DFT results

CePt2 (space group Fd-3m) by r2SCAN -> magnetic moment per atom 0.34 Bohr magnetons per atom
olivine iron(III) phosphate by r2SCAN+U -> magnetic moment per atom 0.00 Bohr magnetons per atom
tetragonal AgBa₂O₆Te (space group I4/m, no. 87) by r2SCAN -> magnetic moment per atom 0.00 Bohr magnetons per atom
orthorhombic AgCrS₄Sn (space group Imma, no. 74) by r2SCAN -> magnetic moment per atom 0.00 Bohr magnetons per atom